DFT results

* ferroelectric Pca21-phase HfO₂ with uncompensated V_O (1.56% of O sites), (001) film at -2% biaxial strain, Hf32O63 cell, uniform polarization reversal with the polar and spacer layers swapping roles: r2SCAN (remark: the same calculation in r2SCAN+rVV10 missed its lab check; real films switch at far lower fields) intrinsic coercive field from the path's steepest slope (forward) 20.2 MV/cm, intrinsic coercive field from the path's steepest slope (backward) 18.3 MV/cm
* polar orthorhombic (Pca21) ZrO2 with Ge on 6.25% of the cation sites and uncompensated vacancies on 3.12% of the O sites, stress-free, one quasi-random Zr30Ge2O62 cell, uniform polarization reversal with oxygen crossing the cation planes, through Pbcm: r2SCAN (remark: the same calculation in r2SCAN+rVV10 missed its lab check; real films switch at far lower fields) intrinsic coercive field from the path's steepest slope (forward) 12.6 MV/cm, intrinsic coercive field from the path's steepest slope (backward) 12.7 MV/cm